Task: estimate the HSE06 (partly with r2SCAN force constants) + T-matrix and Boltzmann transport result for interstitial F in cubic BAs (F-43m) (charge -1, no free-carrier scattering, 1e20 defects/cm³) (remark: the same calculation in r2SCAN missed its lab check on dopants that give free carriers).
Answer: average phonon-defect scattering rate at 1.5 THz due to force-constant changes only 0.10 ns⁻¹, average phonon-defect scattering rate at 2 THz due to force-constant changes only 0.32 ns⁻¹, average phonon-defect scattering rate at 3 THz due to force-constant changes only 1.6 ns⁻¹, average phonon-defect scattering rate at 4 THz due to force-constant changes only 7.8 ns⁻¹, average phonon-defect scattering rate at 6 THz due to force-constant changes only 19 ns⁻¹ and average phonon-defect scattering rate at 8 THz due to force-constant changes only 12 ns⁻¹

Task: estimate the PBEsol (partly with r2SCAN force constants) + T-matrix and Boltzmann transport result for Sb on Ga's site in beta-Ga2O3 (C2/m) (octahedral Ga site, charge +2, no free-carrier scattering, 1e20 defects/cm³) (remark: the same calculation in r2SCAN missed its lab check on dopants that give free carriers; the defect's scattering is probably a little low).
Answer: average phonon-defect scattering rate at 1.5 THz due to force-constant changes only 0.73 ns⁻¹, average phonon-defect scattering rate at 2 THz due to force-constant changes only 4.4 ns⁻¹, average phonon-defect scattering rate at 3 THz due to force-constant changes only 19 ns⁻¹, average phonon-defect scattering rate at 4 THz due to force-constant changes only 42 ns⁻¹ and average phonon-defect scattering rate at 6 THz due to force-constant changes only 58 ns⁻¹

Q: What does HSE06 (partly with r2SCAN force constants) + T-matrix and Boltzmann transport give for the point defect Ni_Si in 4H-silicon carbide (4H phase, 1×10²⁰ defects/cm³ on Si h sites, -1 charge state, spin moment 3 μ_B each, excluding scattering by free carriers) (remark: the same calculation in r2SCAN missed its lab check on dopants that give free carriers; the defect's scattering is probably a little low; leaves out scattering by the defect's spin or reorientation; from a small supercell, whose images affect the defect strongly)?
A: The average phonon-defect scattering rate at 2 THz due to force-constant changes only is 0.051 ns⁻¹, the average phonon-defect scattering rate at 3 THz due to force-constant changes only is 0.26 ns⁻¹, the average phonon-defect scattering rate at 4 THz due to force-constant changes only is 0.86 ns⁻¹, the average phonon-defect scattering rate at 6 THz due to force-constant changes only is 6.1 ns⁻¹, the average phonon-defect scattering rate at 8 THz due to force-constant changes only is 58 ns⁻¹ and the average phonon-defect scattering rate at 12 THz due to force-constant changes only is 61 ns⁻¹.

Q: What does r2SCAN + T-matrix and Boltzmann transport give for the point defect F_i in zincblende gallium arsenide (F-43m, no. 216) (charge state -1, free-carrier scattering neglected, defect concentration 1 × 10²⁰ cm⁻³) (remark: this method missed its lab check on dopants that give free carriers; the defect's scattering is probably a little low)?
A: The average phonon-defect scattering rate at 0.5 THz due to force-constant changes only is 0.064 ns⁻¹, the average phonon-defect scattering rate at 1 THz due to force-constant changes only is 34 ns⁻¹, the average phonon-defect scattering rate at 1.5 THz due to force-constant changes only is 15 ns⁻¹, the average phonon-defect scattering rate at 2 THz due to force-constant changes only is 39 ns⁻¹, the average phonon-defect scattering rate at 3 THz due to force-constant changes only is 37 ns⁻¹ and the average phonon-defect scattering rate at 4 THz due to force-constant changes only is 9.1 ns⁻¹.